Computed values

With r2SCAN, we obtain for cubic strontium (Fm3̄m, no. 225) (spin-restricted) a density of 2.56 g/cm³, a cohesive energy of 1.79 eV/atom and a states at Fermi level of 1.539 per eV per atom. In experiments on Sr (fcc, Fm-3m), the cohesive energy is 1.7 eV per atom. In experiments on Sr (α, Fm-3m), the density is 2.6 g/cm³ (300 K).
Calculations on monoclinic BaBiF₆ (barium bismuth fluoride) (C2, no. 5) with HSE06 yield a calculated band gap of 2.31 eV.